First-principles data

formula  space group  theory  computed band gap [eV]
Zr3MgSc6  P21/m  DFT (r2SCAN)  0.0
TaScYb2O6  P21/c  DFT (r2SCAN)  0.4
cubic antiperovskite Ba3SbN  Pm-3m  r2SCAN+rVV10  0.0
Ir4La8Ca  C2/m  DFT (r2SCAN)  0.0
CmCuZnAs2  P3m1  hybrid DFT (HSE06)  0.0
AuRhSr2C  P4/mmm  hybrid DFT (HSE06)  0.0
Mn5LiCl12  C2/m  hybrid DFT (HSE06)  0.5
ScY4Sb5  I4/m  hybrid DFT (HSE06)  0.0
RuInBa2O6  Fm-3m  hybrid DFT (HSE06)  2.6
Ba2SiSe2S2  P21/m  hybrid DFT (HSE06)  3.4
Ba3As  R-3m  r2SCAN+rVV10  0.0
ScCuNaCl6  C2  hybrid DFT (HSE06)  3.0
TiAg2CsCl8  P-1  hybrid DFT (HSE06)  0.6
Rb5(HF2)F4·2H2O  Pccn  hybrid DFT (HSE06)  7.5
Am2AtBr3  P63mc  r2SCAN+rVV10  0.7
IrTlRbCl6  P312  hybrid DFT (HSE06)  0.7
MoNbS4  Cmm2  hybrid DFT (HSE06)  0.5
CuYb2Li7N4  Imm2  hybrid DFT (HSE06)  0.0
PaLiKTe3  Cmcm  hybrid DFT (HSE06)  2.3
YScIr2  Cmmm  DFT (r2SCAN)  0.0
InScF4  C2/c  hybrid DFT (HSE06)  3.7
Li3BiO(OH)4·2H2O  P-1  hybrid DFT (HSE06)  5.5
NpCa2N3  C2/m  hybrid DFT (HSE06)  1.9
InCa2O3F  P4/nmm  hybrid DFT (HSE06)  3.6